DFT results

r2SCAN on r2SCAN+rVV10 geometries run on bare Ru(0001), surface Ru atom (bonded to H and 9 Ru; level with the adsorbate-free surface's top heavy atom) beside reacted GaEt3 (split into C2H5Ga (on Ru) and 2 × C2H5 (on Ru)), coverage 0.99 per nm² (remark: other products may be lower) finished: Bader charge of Ru (ground state) = 0.05 e, Bader charge of Ru (with the core hole, counting its charge) = -0.23 e
r2SCAN+rVV10 run on chlorine-passivated Si(100)-2×1 surface with one chlorine atom on each dimer atom, etch step (*Ge)(*Si)SiCl2 + HCl(g) → (*Ge)SiCl3 + *SiH (HCl breaking the Si-Si back bond; once the site has reacted with 1 Cl2; Ge in place of one of the site's Si neighbours), simulation cell of 1.18 nm² (remark: includes the strain of a crowded layer) finished: zero-point correction to the adsorption energy before reaction = 0.02 eV, zero-point correction to the reaction energy (from the separated reactants to the product) = 0.08 eV
PBEsol ΔSCF on r2SCAN+rVV10 geometries run on clean Rh(111), C atom (in CH3; bonded to 3 H, and to 2 Rh of the surface) of reacted SiMe3Cl (split into C2H6Si (on Rh), CH3 (on Rh) and Cl (on Rh)), 1.01 nm⁻² coverage (remark: not checked against measurements; other products may be lower) finished: core-level C 1s binding-energy shift (relative to C bonded to 3 H and Si in gaseous SiMe3Cl, after adding the adsorbate-free surface's work function) = -0.97 eV
r2SCAN run on InGaZnO4 (amorphous), 16 O atoms (those within 4 Å of the defect) at an O vacancy holding one H (charge -1; as H on metal; the missing O was bonded to 1 In, 1 Ga and 1 Zn; nearest metals In at 1.6 Å, Ga at 1.7 Å, Zn at 2.5 Å, Zn at 2.7 Å and Ga at 3.7 Å) (remark: not checked against measurements; a learned potential made the glass; metals trap two of the electrons, and in HSE06 such forms are almost never as stable as charge +1; without the cell's charged background, about 0.2 eV higher per unit of positive charge) finished: mean initial-state O 1s binding-energy shift (relative to the same atoms without the defect) = -0.18 eV
rev-vdW-DF2 run on Cu_Mo defect 4.6 Å beneath the Si-terminated hexagonal MoSi2(10-11) surface finished: height of Cu above the clean surface's top atoms = -4.65 Å, displacement of Cu from the lattice site = 0.15 Å, distance from Cu to the nearest Si = 2.53 Å, distance from Cu to the nearest Mo = 3.04 Å, Bader charge of Cu = 0.01 e, largest displacement of a host atom = 0.14 Å
RPBE//PBE0-D3(BJ) run on gas-phase reaction cyclo[C(CH2CH3)(SiCl3)CHCHCHCH] → EtCp + SiCl3 (remark: not checked against measurements) finished: reaction enthalpy at 298 K = 209.7 kJ/mol
r2SCAN+rVV10//rev-vdW-DF2 run on surface decomposition of SiI2OH* to SiIOH* + I* on the Si termination of tetragonal-phase WSi2(112) (remark: not checked against measurements) finished: reaction energy (each species adsorbed separately) = -0.39 eV
transition-state theory on r2SCAN+rVV10 run on a-SiO2 (4.1 OH/nm²), reaction C2H3O2* + H* → AcOH at a full inhibitor layer of acetic acid (bound by AcOH + OH* → C2H3O2* + H2O; 3.4 per nm²), A = 1.45 nm² per cell (remark: this method missed its lab check on layers' densities and losses; one patch of a glass that a learned potential made; the loss may only thin the layer; the slab has a lower form) finished: log10 of the net rate per site in s⁻¹, ignoring competing reactions (150 °C) = -4.1, log10 of the net rate per site in s⁻¹, ignoring competing reactions (250 °C) = -0.8, log10 of the net rate per site in s⁻¹, ignoring competing reactions (350 °C) = 1.5, log10 of the net rate per site in s⁻¹, ignoring competing reactions (450 °C) = 3.1
r2SCAN+rVV10 run on one Pd atom on free-standing graphene with a single C vacancy, at 6% biaxial tension, where it lands (remark: this method missed its lab check) finished: distance from the sheet's mid-plane = 0.87 Å
transition-state theory on ωB97M-V//r2SCAN+rVV10 run on a-Ta2O5 (4.7 OH/nm²), reaction Ru(tmm)(CO)3 → Ru(tmm)(CO)2* + CO (Ru(tmm)(CO)3 = tricarbonyl(trimethylenemethane)ruthenium) at a full inhibitor layer of acetic acid (bound by AcOH + OH* → C2H3O2* + H2O; 3.9 per nm²), at a gas pressure of 10 Pa, in a 1.27 nm² simulation cell (remark: not checked against measurements; an unconfirmed saddle; one patch of a glass that a learned potential made; the reference layer relaxed to a lower form; the slab has a lower form; with estimated vibrations) finished: Arrhenius activation energy of the reaction from the adsorbed state (250 °C) = 1.52 eV, log10 of the rate constant of the reaction from the adsorbed state in s⁻¹ (250 °C) = -1.4, log10 of the reverse rate constant in s⁻¹ (250 °C) = 8.2, log10 of the reaction probability per collision (250 °C) = -11.0
RPBE on rescaled rev-vdW-DF2 geometries run on Mg in place of one Si atom 4.6 Å below the Si-terminated NiSi2(111) surface (remark: the same calculation in rev-vdW-DF2 missed its lab check on pure metals) finished: substitution energy (Mg taken from solid Mg, Si returned to solid Si) = -0.25 eV
HSE06 on r2SCAN+rVV10 geometries run on Ce-doped anatase TiO2 (4 Ce replacing Ti per 8 f.u.), one SQS supercell relaxed to zero stress, P21 symmetry (remark: not checked against measurements; the anatase cell is probably only metastable; the anatase cell is partly reconstructed) finished: computed band gap = 3.5 eV